Simulation summary

1. SrCaMg2 (C2/m): GGA-PBEsol near-Fermi-level density of states (DOS, window half-width ≈ 0.4 eV) 0.857 states/eV per atom, maximum zone-centre phonon frequency ω_max of the modelled cell 188.2 cm^-1
2. La3 O1 Te2 (C2/m): GGA-PBEsol near-Fermi-level density of states (DOS, window half-width ≈ 0.4 eV) 0.495 states/eV per atom, maximum zone-centre phonon frequency ω_max of the modelled cell 231.7 cm^-1
3. Ge3As4 (Fd-3m): r2SCAN meta-GGA near-Fermi-level density of states (DOS, window half-width ≈ 0.4 eV) 0.527 states/eV per atom
4. Al2 Co3 Cu1 (P4mm): BEEF-vdW near-Fermi-level density of states (DOS, window half-width ≈ 0.4 eV) 0.850 states/eV per atom, near-EF spin polarization -36.22 %, highest spin moment of any atom 1.436 Bohr magnetons
5. Ga2 In2 N3 Sb1 (Pm): r2SCAN meta-GGA near-Fermi-level density of states (DOS, window half-width ≈ 0.4 eV) 0.116 states/eV per atom
6. Co1 Sn4 (Ccce): TM near-Fermi-level density of states (DOS, window half-width ≈ 0.4 eV) 0.412 states/eV per atom
7. InTe (Fm-3m): OFR2 near-Fermi-level density of states (DOS, window half-width ≈ 0.4 eV) 0.407 states/eV per atom
8. Ni1 Si3 Sr1 (Fmm2): SG4 near-Fermi-level density of states (DOS, window half-width ≈ 0.4 eV) 0.305 states/eV per atom
9. C2 Co4 Cu1 Fe1 Sc2 (I4/mmm): PBEsol+SOC near-Fermi-level density of states (DOS, window half-width ≈ 0.4 eV) 0.628 states/eV per atom
10. FeZn3Te4 (P-42m): GGA-PBEsol near-Fermi-level density of states (DOS, window half-width ≈ 0.4 eV) 0.380 states/eV per atom, VRH shear modulus G 21.08 GPa, E_Hill 55.48 GPa, C11 68.58 GPa, C12 41.79 GPa, C13 41.31 GPa
11. Bi2 O2 Te1 (I4/mmm): GGA-PBEsol near-Fermi-level density of states (DOS, window half-width ≈ 0.4 eV) 0.074 states/eV per atom, maximum zone-centre phonon frequency ω_max of the modelled cell 438.8 cm^-1
12. Ag2 Pd5 Pt1 (P2/m): GGA-PBEsol near-Fermi-level density of states (DOS, window half-width ≈ 0.4 eV) 1.245 states/eV per atom, VRH shear modulus G 57.38 GPa, E_Hill 156.4 GPa, maximum zone-centre phonon frequency ω_max of the modelled cell 223.7 cm^-1, enthalpy of mixing ΔH_mix from the R-3m end members Pt3Ag and Pd3Ag -12.45 meV atom⁻¹, νH 0.363
13. Al1 V2 Zn5 (C222): AM05 near-Fermi-level density of states (DOS, window half-width ≈ 0.4 eV) 0.780 states/eV per atom, near-EF spin polarization -2.83 %, highest spin moment of any atom 1.666 Bohr magnetons
14. Ag4 Se3 (I4_1/amd): HISS near-Fermi-level density of states (DOS, window half-width ≈ 0.4 eV) 0.330 states/eV per atom
15. C1 Nb1 V1 (I-42d): r2SCAN+SOC near-Fermi-level density of states (DOS, window half-width ≈ 0.4 eV) 0.640 states/eV per atom
16. C1 Ge2 Si1 (R3m): r2SCAN meta-GGA near-Fermi-level density of states (DOS, window half-width ≈ 0.4 eV) 0.092 states/eV per atom
17. As1 La2 Pt2 Sb1 (C2/m): vdW-DF-cx near-Fermi-level density of states (DOS, window half-width ≈ 0.4 eV) 0.377 states/eV per atom
18. Mo1 S2 Se1 Te1 Zr1 (P1): r2SCAN+D3(BJ) near-Fermi-level density of states (DOS, window half-width ≈ 0.4 eV) 0.539 states/eV per atom, enthalpy of mixing ΔH_mix from the Cm end members Mo2S2SeTe and Zr2S2SeTe 82.79 meV atom⁻¹
19. C1 Ge2 Pb1 Si3 Sn1 (Pm): HSE06 hybrid DFT (remark: doubtful) near-Fermi-level density of states (DOS, window half-width ≈ 0.4 eV) 0.212 states/eV per atom
20. SnGe (F-43m): HSE06 hybrid DFT near-Fermi-level density of states (DOS, window half-width ≈ 0.4 eV) 0.027 states/eV per atom, maximum zone-centre phonon frequency ω_max of the modelled cell 241.0 cm^-1
21. Co1 Ir1 Mo2 Ru2 Si6 (Fmm2), strained +2.4% in shear between [010] and [001]: HISS near-Fermi-level density of states (DOS, window half-width ≈ 0.4 eV) 0.292 states/eV per atom, strain-induced change in total energy 1.397 meV atom⁻¹, shearing stress 1.237 GPa
22. Ge1 Sn1 Zr4 (Imma): r2SCAN+D3(BJ)-ATM+SOC near-Fermi-level density of states (DOS, window half-width ≈ 0.4 eV) 0.723 states/eV per atom, enthalpy of mixing ΔH_mix from the P4/nmm end members Zr2Ge and Zr2Sn 27.95 meV atom⁻¹
23. Ag1 Cu1 Ga4 (P4/mmm): HSE12s near-Fermi-level density of states (DOS, window half-width ≈ 0.4 eV) 0.259 states/eV per atom
24. Ni1 Pd3 Pt4 Si4 (I-42m): DFT-LDA near-Fermi-level density of states (DOS, window half-width ≈ 0.4 eV) 0.186 states/eV per atom
25. Ag1 Cd1 Mg2 Sn4 Sr2 (C222): GGA-PBEsol near-Fermi-level density of states (DOS, window half-width ≈ 0.4 eV) 0.291 states/eV per atom, VRH shear modulus G 20.18 GPa, E_Hill 52.94 GPa, maximum zone-centre phonon frequency ω_max of the modelled cell 232.4 cm^-1, enthalpy of mixing ΔH_mix from the I-4m2 end members SrMgAgSn2 and SrMgCdSn2 -4.631 meV atom⁻¹, νH 0.311
26. Ni3 Ru1 Si8 (Pm-3m), +2.4% (001) biaxial strain, out-of-plane dimension fixed: MS-B86bl near-Fermi-level density of states (DOS, window half-width ≈ 0.4 eV) 0.238 states/eV per atom
27. As4 Zr3 (I-43d): WC near-Fermi-level density of states (DOS, window half-width ≈ 0.4 eV) 0.272 states/eV per atom
28. L12 TiIr3 (Pm-3m): rSCAN near-Fermi-level density of states (DOS, window half-width ≈ 0.4 eV) 0.681 states/eV per atom
29. Au1 Br3 Cl1 Rb2 (Amm2): GGA-PBEsol near-Fermi-level density of states (DOS, window half-width ≈ 0.4 eV) 0.314 states/eV per atom
30. Zr6NiInGa (P-6): GGA-PBEsol near-Fermi-level density of states (DOS, window half-width ≈ 0.4 eV) 1.111 states/eV per atom, VRH shear modulus G 49.77 GPa, E_Hill 130.2 GPa, maximum zone-centre phonon frequency ω_max of the modelled cell 217.3 cm^-1, enthalpy of mixing ΔH_mix from the P-62m end members Zr6NiIn2 and Zr6NiGa2 -0.707 meV atom⁻¹, νH 0.308
31. Al1 Ga2 La3 Y3 Zn3 (Imm2): HISS+SOC near-Fermi-level density of states (DOS, window half-width ≈ 0.4 eV) 0.535 states/eV per atom, enthalpy of mixing ΔH_mix from the F-43m end members LaYZnAl and LaYZnGa -0.733 meV atom⁻¹
32. Cr1 Ta2 Ti2 (P-1): GGA-PBEsol near-Fermi-level density of states (DOS, window half-width ≈ 0.4 eV) 1.286 states/eV per atom, maximum zone-centre phonon frequency ω_max of the modelled cell 254.7 cm^-1